DFT results

Compound, Space group, Case, Method, Remark, Result, experiment
ordered NiSe₀.₅S₁.₅, -, "point defect V_{Ni} (q = 0) (next to 6 S) in a sheet, 36-atom host supercell, chemical potentials taken from the elemental phases", DFT (PBEsol), -, formation energy 2.56 eV, -
Cd₄HgS₄Se, #44, "(010) face, film 4.2 angstroms in thickness", PBEsol+D3(BJ), doubtful: it includes the strain energy of another functional's geometry, surface energy 0.57 J/m2, -
Co4Ni5, I4/mmm, -, MACE-MPA-0 (machine-learned potential), -, lowest optical phonon at the zone centre (negative if imaginary) 166.7 cm⁻¹, -
intermetallic Ti₄RhCo, #123, "(101) face, film 11.4 angstroms in thickness", DFT (r2SCAN), -, mean distance to the nearest neighbour 2.549 Å; distance between the film's outermost nuclei 10.48 Å; shortest distance between two atoms 2.385 Å, -
marcasite iron disulphide, #58, -, DFT (r2SCAN), -, shear modulus (Hill average) 136.3 GPa; Young's modulus (Hill average) 316.2 GPa; Poisson's ratio (Hill average) 0.160; longitudinal speed of sound in a polycrystal 8.268 km/s; transverse speed of sound in a polycrystal 5.259 km/s; elastic Debye temperature 723.4 K, "FeS2 (phase not stated): Debye temperature 645 K (22 to 57 K, calorimetric, mean value fitted over temperature range); FeS2 (pyrite, Pa-3): shear modulus 132.5 GPa (isotropic polycrystalline average), Young's modulus 286.8 GPa (298 K, average value), Poisson's ratio 0.137, longitudinal speed of sound 8.1 km/s, transverse speed of sound 5.18 km/s (isotropic polycrystalline average)"
CuC₄N₂H₄Cl₂, -, "point defect V_{Cl} (q = 0) in a sheet, 26 atoms per supercell", WC, doubtful, ionization energy 4.13 eV, -
CFe₂ScSi, #63, -, BLYP, doubtful: it includes the strain energy of another functional's geometry, formation energy -0.46 eV/atom, -
Ag₄SnSe₅ (silver tin selenide), #87, -, DFT (PBEsol), -, density of states within about 0.4 eV of the Fermi level 0.478 states/eV per atom, -
MoInO₄ (molybdenum indium oxide), #65, "(010) face, film 13.6 angstroms in thickness", r2SCAN+rVV10, -, largest spin moment on one atom 0.680 μB, -
intermetallic MgPd₂Ga, #123, -, DFT-LDA, -, density of states within about 0.4 eV of the Fermi level 0.390 states/eV per atom, -
Ge₃SSe₄Sn₂, #8, "point defect V_{Ge} (q = 0) (site 3 of 3), 30-atom host supercell, chemical potentials taken from the elemental phases", DFT (r2SCAN), doubtful: it relaxed to a cell whose proportions differ from the given one's by over 8%, formation energy 0.23 eV, -
BaSrZnP2, Cmc21, "(100) surface, 8.5 Å film", DFT-LDA, doubtful: it includes the strain energy of another functional's geometry, surface energy 1.03 J/m2, -